Computed values

Ca2Cl3F (space group Pmn2_1, No. 31) was studied in PBEsol, where its hole mass (harmonic mean over directions) equals 2.297 m_e, its shear modulus (Hill average) equals 18.22 GPa, its Young's modulus (Hill average) equals 45.67 GPa, its highest zone-centre vibration of the computed cell equals 345.5 cm⁻¹, its Poisson's ratio (Hill average) equals 0.253 and its longitudinal speed of sound in a polycrystal equals 4.480 km/s.

Within r2SCAN, Ag2Cl3K (space group Immm, No. 71) is found to have a hole mass (harmonic mean over directions) of 1.141 m_e.

OSZn2 (space group I-42d, No. 122) was studied in PBEsol, where its hole mass (harmonic mean over directions) equals 0.429 m_e, its shear modulus (Hill average) equals 36.41 GPa, its Young's modulus (Hill average) equals 98.19 GPa, its elastic constant C11 equals 132.5 GPa and its elastic constant C12 equals 93.24 GPa.

AlBIn2N3P (space group Amm2, No. 38) was studied in r2SCAN+rVV10, where its hole mass (harmonic mean over directions) equals 0.506 m_e and its energy of mixing from BAl3N3P and BIn3N3P in the Amm2 structure equals 61.59 meV/atom.

Within optB88-vdW, BaScAgS2Se (space group Cmcm) is found to have a hole mass (harmonic mean over directions) of 0.542 m_e.

AlAs2Ga2P (space group I-4m2, No. 119) was studied in r2SCAN, where its hole mass (harmonic mean over directions) equals 0.205 m_e.

Within TASK, BaO3Pd (space group P6_3/mmc, No. 194) (remark: doubtful) is found to have a hole mass (harmonic mean over directions) of 3.370 m_e.

F3Li2Rb (space group Immm, No. 71) was studied in r2SCAN (remark: doubtful), where its hole mass (harmonic mean over directions) equals 2.307 m_e.

Within PBEsol, K4Pt2S3Se (space group C2, No. 5) (remark: doubtful) is found to have a hole mass (harmonic mean over directions) of 1.377 m_e.

Within optB88-vdW, KLiSnS2 (space group C2/m) (remark: doubtful) is found to have a hole mass (harmonic mean over directions) of 1.642 m_e.

Within SCAN+rVV10, HfPtSi (space group F-43m, No. 216) is found to have a hole mass (harmonic mean over directions) of 0.544 m_e.

Within r2SCAN, CdS2SeTeZn3 (space group Cm, No. 8) is found to have a hole mass (harmonic mean over directions) of 0.328 m_e, a highest zone-centre vibration of the computed cell of 298.5 cm⁻¹ and an energy of mixing from Zn4SeS2Te and Cd4SeS2Te in the Cm structure of -15.89 meV/atom.

Within r2SCAN+D3(BJ)-ATM, AlN3Sc2 (space group C2/m, No. 12) is found to have a hole mass (harmonic mean over directions) of 0.428 m_e.

Within PBEsol, Cs2NaNbSe4 (space group I-42m, No. 121) is found to have a hole mass (harmonic mean over directions) of 1.121 m_e, a shear modulus (Hill average) of 4.87 GPa, a Young's modulus (Hill average) of 13.27 GPa, an elastic constant C11 of 38.75 GPa and an elastic constant C12 of 5.88 GPa.

CsNbO3 (space group R3m) was studied in HSE12 (remark: doubtful), where its hole mass (harmonic mean over directions) equals 3.067 m_e.

Within LDA, AgGaGeS3Se (space group P1, No. 1) (remark: doubtful) is found to have a hole mass (harmonic mean over directions) of 1.591 m_e.